Simulation summary

| crystal | space group | theory | result |
|---|---|---|---|
| VCoNiAl | F-43m | DFT (r2SCAN) | unscreened plasma energy of free electrons 3.28 eV; lowest plasmon 16.85 eV; sunlight absorbed by an opaque piece 50 %; daylight through a 10 nm film 15 %; mean interband ε2 from 800 to 2500 nm 13 |
| AgSn2SeS3 | R-3m | r2SCAN+rVV10 | unscreened plasma energy of free electrons 2.60 eV; lowest plasmon 0.91 eV; width of clear window above plasmon 0.76 eV; sunlight absorbed by an opaque piece 71 %; daylight through a 10 nm film 58 %; width of hyperbolic range 0.00 eV |
| SrCu2As2 | P4/nmm | DFT (r2SCAN) | unscreened plasma energy of free electrons 4.59 eV; least unscreened plasma energy over polarisations 2.46 eV; lowest plasmon 14.63 eV; sunlight absorbed by an opaque piece 49 %; daylight through a 10 nm film 56 %; width of hyperbolic range 0.39 eV |
| HfIrAl5 | P4/mmm | DFT (r2SCAN) | unscreened plasma energy of free electrons 5.41 eV; least unscreened plasma energy over polarisations 4.16 eV; lowest plasmon 17.34 eV; sunlight absorbed by an opaque piece 43 %; daylight through a 10 nm film 26 %; width of hyperbolic range 0.00 eV |
| TaIrCu | Imm2 | DFT (r2SCAN) | unscreened plasma energy of free electrons 4.99 eV; least unscreened plasma energy over polarisations 2.85 eV; lowest plasmon 15.06 eV; sunlight absorbed by an opaque piece 46 %; daylight through a 10 nm film 24 %; width of hyperbolic range 0.15 eV |
| Sc8As3PTe4 | R-3m | DFT (r2SCAN) | unscreened plasma energy of free electrons 3.53 eV; least unscreened plasma energy over polarisations 2.37 eV; lowest plasmon 17.08 eV; sunlight absorbed by an opaque piece 61 %; daylight through a 10 nm film 45 %; width of hyperbolic range 0.36 eV |
| V6MnFe | Pm-3 | DFT (r2SCAN) | unscreened plasma energy of free electrons 3.52 eV; lowest plasmon 11.19 eV; plasmonic quality −ε1/ε2 at 633 nm 0.25; sunlight absorbed by an opaque piece 34 %; daylight through a 10 nm film 14 %; mean interband ε2 from 800 to 2500 nm 66 |
| Rh2Bi3 | R-3c | DFT (r2SCAN) | unscreened plasma energy of free electrons 2.62 eV; least unscreened plasma energy over polarisations 2.21 eV; lowest plasmon 14.74 eV; plasmonic quality −ε1/ε2 at 633 nm 0.10; sunlight absorbed by an opaque piece 39 %; daylight through a 10 nm film 22 % |